Simulation summary

gas-phase reaction IrBr2 → IrBr + Br by PBE0-D3(BJ) (remark: spin-orbit coupling is treated only roughly) -> Ir-Br distance to the leaving ligand in the reactant 2.308 Å, total Wiberg-Mayer bond order to the leaving ligand 0.94, relaxed force constant of the bond that breaks 266 N/m, Bader charge on the leaving ligand in the reactant -0.30 e, electronic dissociation energy to unrelaxed fragments 370 kJ/mol